Computed values

We ran GGA-PBEsol on Ni substituting for Si at the coherent interface of C54 TiSi2(001) with O-terminated α-quartz SiO2(0001) (one solute atom per 0.59 nm², matched at 1:1 surface cells, rotated by 0.1°, SiO2 strained by -2.9% and -3.4%, with a the shortest axis and c the longest) (remark: not checked against measurements; an idealized interface, with no sites tried inside the SiO2) and found that its segregation energy at the most stable site, relative to a substitutional site in bulk TiSi2 (negative = favorable segregation) is -1.57 eV.